{"compound": "Cs2CdTe2", "space_group": "Ibam", "system": "spin polarization neglected", "method": "PBE", "formation energy from the elements [eV per atom]": -0.92}
{"compound": "BiAl2I7", "space_group": "P21/m", "method": "r²SCAN+D4", "formation energy from the elements [eV per atom]": -0.61}